DFT results

| Crystal | Space group | System | Theory | Result |
|---|---|---|---|---|
| Sn5Ge10Pb | P3m1 | +2% biaxial strain in the (0001) plane | r²SCAN | N(E) within ~0.4 eV of EF 0.100 states/eV per atom; average in-plane stress (σxx + σyy)/2 (tensile > 0) 2.213 GPa |
| SrCa3Pt2Pd | R3m, no. 160 | R3m ordered phase, 50% dissimilar pairs | HISS | N(E) within ~0.4 eV of EF 0.265 states/eV per atom |
| InSnCu2 | P-3m1 | P-3m1 order with 75% unlike pairs | PBEsol | N(E) within ~0.4 eV of EF 0.342 states/eV per atom; E − E(P-3m1 order, 50% unlike pairs) -1.311 meV atom⁻¹ |
| W6Mo3Cr3C7N5 | P1, no. 1 | +0.5% isotropic strain within the (001) plane | PBEsol | N(E) within ~0.4 eV of EF 0.332 states/eV per atom; elastic strain energy 1.159 meV atom⁻¹; average in-plane stress (σxx + σyy)/2 (tensile > 0) 3.828 GPa |
| Ta2WSi2C5 | P3m1, no. 156 | - | HSE06 | N(E) within ~0.4 eV of EF 0.272 states/eV per atom |
| Fe3Ru4Si | I4/mmm, no. 139 | - | HSE06 | N(E) within ~0.4 eV of EF 0.520 states/eV per atom; maximum atom-resolved spin moment 3.606 μ_B |
| Sr2YScAu4Zn4 | C2/m, no. 12 | - | r²SCAN | N(E) within ~0.4 eV of EF 0.642 states/eV per atom |
| Sn5SSe5Te4 | P3m1, no. 156 | -2% isotropic strain within the (0001) plane | r2SCAN+D3(BJ) | N(E) within ~0.4 eV of EF 0.262 states/eV per atom; elastic strain energy 7.626 meV atom⁻¹; average in-plane stress (σxx + σyy)/2 (tensile > 0) -2.224 GPa |